DFT results

| crystal | space group | method | electron effective mass m* [m_0] |
|---|---|---|---|
| SbSe2 | C2/m, monoclinic | rVV10 | 0.27 |